- the gas-phase reaction Cu(acac)2 → Cu(acac)(CH3) + CH3C(O)CHCO, acac: acetylacetonate: RPBE//PBE0-D3(BJ) (remark: not checked against measurements) ΔH_rxn at 298 K 177.0 kJ/mol
- the gas-phase ion-pair formation e⁻ + SnBr3 → SnBr2⁺ + Br⁻ + e⁻: ωB97M-V//ωB97X-D3(BJ) (remark: not checked against measurements) 0 K thermochemical threshold energy 7.63 eV
- reaction Ru(C2H5)(Cp)* → Ru(C2H5)* + (Cp)* on Ru(10-11): RPBE//rev-vdW-DF2 (remark: the barrier may be far too high, as the path may not begin at the reactant's lowest pose) activation barrier relative to the adsorbed reactant 0.54 eV
- CuAu-I ordered In0.5Ga0.5As, oxygen dopant on an arsenic site (O(As)), In and Ga in alternate (001) planes (the real alloy is mostly random), charge +1, atom: As with 2 Ga at 2.41 to 2.49 Å and 2 In at 2.64 to 2.66 Å, 4.6 Å from the defect: r2SCAN ΔSCF (remark: such values missed their lab check; one k-point can split like atoms by about 0.3 eV) As 3d core-level binding energy shift from the defect-free crystal 0.38 eV, initial-state As 3d binding-energy shift with respect to the pristine crystal 0.37 eV, final-state contribution to the As 3d core-level shift relative to the perfect crystal 0.01 eV
- diamond cubic Si (space group Fd-3m), Ti on Si's site, charge -1, spin 1/2, about D2d symmetry, nucleus: Si with 4 Si at 2.36 Å, 6.66 Å from the atom with the most spin, mean of 8 alike: DFT-HSE06 (remark: sensitive to the k-mesh; rough, as it's sensitive to the k-mesh; the isotropic part lacks core polarization) isotropic HFCC of ²⁹Si -1.11 MHz, b(²⁹Si) (A∥ = a + 2b) -0.05 MHz
- amorphous indium zinc oxide with an atomic In:Zn ratio of 1:5, O atom (neighbours Zn at 1.95 Å (which has 4 O), Zn at 2.03 Å (4 O), Zn at 2.07 Å (4 O), In at 2.14 Å (4 O); 2.54 Å from the defect) at an O vacancy holding one H (charge +1; as H on metal; the missing O was bonded to 1 In and 4 Zn; nearest metals Zn at 1.8 Å, Zn at 2.2 Å, In at 2.2 Å, Zn at 2.6 Å and Zn at 2.7 Å): HSE06 ΔSCF on r2SCAN geometries (remark: not checked against measurements; a learned potential made the glass; without the cell's charged background, about 0.2 eV higher per unit of positive charge) O 1s XPS binding energy shift vs. the mean over O atoms in the defect-free film 0.20 eV
- cubic SiC (silicon carbide) (space group #216), tensile loading in the [111] direction, uniaxial stress state: DFT-PBEsol Cauchy stress at 15% tensile strain 48.1 GPa, Cauchy stress at 17.5% tensile strain 47.4 GPa, Cauchy stress at 20% tensile strain 42.1 GPa
- pristine Ta(110), ordered monolayer of the phosphonic acid C8H19O3P (R-PO(OH)2 → RPO3H* + ½ H2, R = octyl): optB88-vdW on rev-vdW-DF2 geometries (remark: not checked against measurements; a small difference, which magnifies errors) differential reaction energy per molecule from 3.72 to 4.35 molecules/nm² (negative = favorable) -4.9 eV, differential reaction energy per molecule from 4.35 to 5.21 molecules/nm² (negative = favorable) -2.8 eV
- the aqueous equilibrium [TiO(H2O)5]²⁺ + NH2OH ⇌ [Ti(NH2O)(OH)(H2O)4]²⁺ + H2O, ligand, in any protonation state: hydroxylamine: ωB97M-V/C-PCM//B3LYP-D4 with no outer waters (remark: not checked against measurements, and ωB97M-V/SMD's mean absolute error on binding constants is 8.1 log units) log K_eq at 25 °C 10.1
- wurtzite ZnO with Mg on 33.3% of the cation sites, (0001) film at -3% biaxial strain, one quasi-random Zn32Mg16O48 cell: DFT-r2SCAN (remark: not checked against measurements) a 3.150 angstrom, unit-cell parameter c 5.326 angstrom
- amorphous In-Ga-Zn oxide (In:Ga:Zn = 2:1:1), O atom (bonded to 1 In, 1 Ga and 1 Zn; 3.55 Å from the defect) at an O vacancy (charge +2; the missing O was bonded to 2 In and 2 Zn; nearest metals Zn at 2.2 Å, Zn at 2.4 Å, In at 2.5 Å, In at 2.7 Å and Ga at 2.9 Å): DFT-r2SCAN (remark: not checked against measurements; a learned potential made the glass; includes a lasting rearrangement of the glass; without the cell's charged background, about 0.2 eV higher per unit of positive charge; with the core hole its sign may differ) O 1s XPS binding energy shift (initial-state approximation) referenced to the mean of all O sites in the defect-free film -0.02 eV, O 1s binding energy shift in the initial-state approximation, relative to the same atom without the defect 0.02 eV
- Cl-loss channel forming Ta(NH2)⁻ in DEA to gaseous TaCl(NH2): CCSD(T)//ωB97X-D3(BJ) (remark: not checked against measurements; a ground state's spin is unsure) 0 K thermochemical threshold energy 4.65 eV
- amorphous gallium zinc oxide with an atomic Ga:Zn ratio of 1:1, H atom (neighbours Zn at 1.64 Å (which has 3 O), Zn at 1.66 Å (3 O); nearest O at 2.47 and 2.57 Å) at an O vacancy holding one H (charge -1; as H on metal; the missing O was bonded to 2 Ga and 2 Zn; nearest metals Ga at 1.3 Å, Zn at 1.8 Å, Zn at 2.1 Å, Zn at 3.2 Å and Zn at 3.4 Å): HSE06 on r2SCAN geometries (remark: such values missed their lab check, which had only other elements; a learned potential made the glass; metals trap two of the electrons, and in HSE06 such forms are almost never as stable as charge +1) electric quadrupole coupling constant C_Q of the ²H nucleus 0.075 MHz, EFG asymmetry parameter η 0.37
- gas-phase dissociative ionization e⁻ + tBuCHO → CH3C(CH2)(CH3)CHO + H⁺ + 2 e⁻, parent molecule: 2,2-dimethylpropanal: CCSD(T)//ωB97X-D3(BJ) 0 K thermochemical threshold energy 17.91 eV
- formation of the TiF3(NH3)⁺/F⁻ ion pair in electron collisions with free TiF4(NH3) molecules: ωB97M-V//ωB97X-D3(BJ) (remark: not checked against measurements) 0 K thermochemical threshold energy 9.27 eV
- C54 titanium disilicide (space group #70), silver dopant on a titanium site neighboring a titanium-site vacancy (Ag(Ti)–V(Ti)), in the lowest-energy configuration along its migration path: RPBE (remark: a rival form or path lies close; not checked against measurements) P_min, lowest principal value of the elastic dipole tensor P_ij (P > 0 for expansion) -4.2 eV, P_2, elastic dipole tensor eigenvalue with P_1 ≤ P_2 ≤ P_3 (positive for expansion) 2.2 eV, P_1 (elastic dipole principal values ordered P_1 ≥ P_2 ≥ P_3, positive for dilatation of the crystal) 4.6 eV
- Si52N56H16 model of Si-rich a-SiN:H with 13% hydrogen content, reaction Si-N + H2 → Si-H + H-N of one molecule with one Si-N bond, at one 1.79 Å bond picked for a low transition state, with the attacked Si bonded to 2 N and 2 Si, and the leaving N to 3 Si at angles of 112° and 115° to the bond, before the molecule comes: r2SCAN+rVV10 (remark: the glass is a bond-switching model) Bader effective charge of the Si being attacked 1.44 e, AIM charge on the departing nitrogen atom -2.29 e
- ferroelectric lithium niobate, tantalum dopant on a niobium site (Ta(Nb)): DFT-r2SCAN Q_Bader(Ta), q = +4 2.97 e, Q_Bader(Ta), q = 0 3.02 e
- hydroxyl-terminated α-Al2O3(0001) at a bridging OH coverage of 15.3 nm⁻², Cl atom (bonded to Ge; accepting 2 H bonds from O; one of 2 alike) of intact adsorbed GeCl2, 0.73 nm⁻² coverage: HSE06 ΔSCF on r2SCAN+rVV10 geometries (remark: not checked against measurements) Cl 2p3/2 binding energy minus that of Cl bonded to Ge in gaseous GeCl2 -2.89 eV
- β-Si3N4(0001) surface terminated with 6.0 NH2 and 6.0 NH per nm², band of the symmetric C-H stretch of CH3 bonded to Si (2 modes per cell) at the reacting site after the step N-H* + SiMe3Cl → N-SiMe2Cl* + CH4, simulation cell of 1.5 nm²: rev-vdW-DF2 (remark: not checked against measurements; the product may have lower forms) IR intensity per cell with the field normal to the surface 3.4 km/mol
- the reactant complex of the gas-phase oxidative addition Ir(EtCp) + HCl → IrH(EtCp)Cl, triplet: PBE0-D3(BJ)//ωB97X-D3(BJ) (remark: not checked against measurements; strong spin-orbit coupling is left out) relative enthalpy at 298 K (vs. separated reactants) -87.5 kJ/mol
- cubic Au (gold) (space group #225), germanium at a substitutional site (Ge(Au)): r2SCAN + defect scattering theory residual resistivity increase per at.% of defects, dilute limit 5.53 μΩ cm per at.%
- SiCl2CH3(ads) → SiClCH3(ads) + Cl(ads) on Si-terminated CoSi2(111): harmonic transition-state theory on optB88-vdW//rev-vdW-DF2 (remark: the same calculation in rev-vdW-DF2 missed its lab check on barriers) log10(k_1/s⁻¹), forward step, T = 200 °C 9.8, log10(k_1/s⁻¹), forward step, T = 300 °C 10.2, log10(k_1/s⁻¹), forward step, T = 400 °C 10.6, log10 of the site-normalized backward rate constant in s⁻¹ at unit coverages, 300 °C 11.1
- cyclo[CH(SiCl3)CHCHCHCH](ads) → C5H5(ads) + SiCl3(ads) over Co/Si-terminated CoSi (100): harmonic transition-state theory on r2SCAN+rVV10//rev-vdW-DF2 (remark: the same calculation in rev-vdW-DF2 missed its lab check on barriers; the slab's lower magnetic state isn't used) log10(k_1/s⁻¹), forward step, T = 200 °C -1.8, log10(k_1/s⁻¹), forward step, T = 300 °C 0.7, log10(k_1/s⁻¹), forward step, T = 400 °C 2.6, log10 of the site-normalized backward rate constant in s⁻¹ at unit coverages, 300 °C -7.5, log10 of the probability of reaction per surface impingement from the gas at 300 °C -2.8
- the reaction Ti(CH3CH(CH3)OH)(CH3CH(CH3)O)3N* → Ti(CH3CH(CH3)O)3N* + CH3CH(CH3)OH* on N/Ti-terminated TiN(100): harmonic transition-state theory on optB88-vdW//rev-vdW-DF2 (remark: the same calculation in rev-vdW-DF2 missed its lab check on barriers) log10(k_1/s⁻¹), forward step, T = 200 °C 8.2, log10(k_1/s⁻¹), forward step, T = 300 °C 9.1, log10(k_1/s⁻¹), forward step, T = 400 °C 9.7, log10 of the site-normalized backward rate constant in s⁻¹ at unit coverages, 300 °C 8.8
- gaseous AsCl2, name: arsenic dichloride: B2GP-PLYP-D3(BJ)//ωB97X-D3(BJ) (remark: not checked against measurements) ionisation energy (vertical) 8.70 eV, adiabatic IE 8.60 eV, E(neutral) − E(anion) with both at the neutral equilibrium geometry 1.46 eV
- bare Mo(110), reaction MoOF4 → MoOF3* + F* at a full inhibitor layer of acetylacetone (enol) (bound by Hacac → C5H7O2* + ½ H2; 3.3 per nm²), 1.54 nm² cell: optB88-vdW//r2SCAN+rVV10 (remark: not checked against measurements; other bonds change too; the top may be a constrained point on the way into the layer) apparent activation energy relative to the separated reactants 0.57 eV
- polar o-Hf0.5Zr0.5O2 with 6.25% of the cations replaced by Al and 1.56% of the O sites left vacant as compensation, (111) epitaxial film, biaxial strain of -2%, alloy modelled by one Hf15Zr15Al2O63 SQS, spatially uniform switching by oxygen transit through the metal planes, via Pbcm: DFT-r2SCAN (remark: the same calculation in r2SCAN+rVV10 missed its lab check; the polar phase is strongly distorted; real films switch at far lower fields) forward intrinsic coercive field (maximum-slope estimate from the switching path) 18.3 MV/cm, intrinsic coercive field for backward switching, from the steepest slope of the energy path 14.6 MV/cm
- gaseous tetraethoxotitanium (Ti(OEt)4), O atom (bonded to C and Ti; one of 4 alike), isolated molecule: RPBE ΔSCF on r2SCAN+rVV10 geometries E_B(O 1s) (E_vac = 0, calibrated to one experimental line) 536.45 eV, shift in O 1s core ionisation energy relative to oxygen attached to 2 H in H2O gas -3.45 eV
- Mn(SiCl3)(CO)5(s), P21/c molecular crystal with 8 formula units in the primitive unit cell: rev-vdW-DF2 average Mn-C bond distance 1.841 angstrom, average Mn-Si bond distance 2.385 angstrom, minimum intermolecular O–C distance 3.16 angstrom, minimum intermolecular Cl–C distance 3.49 angstrom, shortest intermolecular O···O distance 2.94 angstrom, minimum intermolecular Mn–Cl distance 4.19 angstrom
- SiO2(101) surface (α-cristobalite) bearing 4.9 OH/nm² as single silanols, reaction O-Hf(C5H5)(NMe2)2* + H2 → O-HfH(C5H5)(NMe2)* + HNMe2 (co-reactant's ligand exchange; following O-H* + HfCp(NMe2)3 → O-Hf(C5H5)(NMe2)2* + HNMe2; the grafted Hf is bonded to one O of the surface), surface supercell of 1.63 nm²: rev-vdW-DF2//r2SCAN+rVV10 (remark: r2SCAN+rVV10 missed its lab check on barriers; a lower path may exist) activation energy with respect to the adsorbed reactant 1.09 eV, TS energy vs. separated reactants 1.04 eV
- O_S in free-standing monolayer 2H-MoS2 under 2% biaxial tensile strain: r2SCAN+rVV10 preferred charge state when the Fermi level lies at the middle of the band gap 0.00 e